DFT results

compound; symmetry; case; method; CBM depth below vacuum [eV]
rutile ZnF₂(1 1 0) surface; No. 136; d_slab = 6.8 Å; PBE+D3(BJ); 4.93